Mo3TaSe6Te2 in P1, No. 1, V_Mo (q = 0) (site 3 of 3), 24-atom supercell
functional: rVV10
density of states within about 0.4 eV of the Fermi energy: 0.560 states/eV per atom

Au3InSr4N4 in I4mm, No. 107
functional: vdW-DF-C09
density of states within about 0.4 eV of the Fermi energy: 0.758 states/eV per atom

CoY2MgC in P4/mmm, No. 123, Mn_Co, on 1 of 6 sublattice sites
functional: r2SCAN+SOC
density of states within about 0.4 eV of the Fermi energy: 0.507 states/eV per atom

RuO2 in Pa-3, Si substituting for O, 12.5% Si
functional: WC
density of states within about 0.4 eV of the Fermi energy: 0.779 states/eV per atom